{"formula": "monoclinic UB4O8", "sg": "C2/c", "xc": "r2SCAN+U", "U-projected ⟨ωph⟩ [cm⁻¹]": 118, "B-projected ⟨ωph⟩ [cm⁻¹]": 852, "O-projected ⟨ωph⟩ [cm⁻¹]": 584}
{"formula": "monoclinic La3Ge3Cl2", "sg": "C2/m", "xc": "HSE06 with spin–orbit coupling", "undoped thermopower at 300 K with ∇T along the direction of best electrical conduction [uV/K]": -12, "undoped thermopower at 600 K with ∇T along the direction of best electrical conduction [uV/K]": -21, "undoped thermopower at 900 K with ∇T along the direction of best electrical conduction [uV/K]": -31, "Seebeck coeff. (intrinsic, 2nd most conductive direction, 300 K) [uV/K]": 8, "Seebeck coeff. (intrinsic, 2nd most conductive direction, 600 K) [uV/K]": 5, "Seebeck coeff. (intrinsic, 2nd most conductive direction, 900 K) [uV/K]": -9}